First-principles data

AgCa₅ (C2/m), neutral interstitial silver, 36-atom supercell by r2SCAN meta-GGA -> largest shift of a host atom 0.198 Å
As₃Ga₄N (Amm2), neutral interstitial gallium, 32-atom supercell by r2SCAN meta-GGA -> largest shift of a host atom 1.618 Å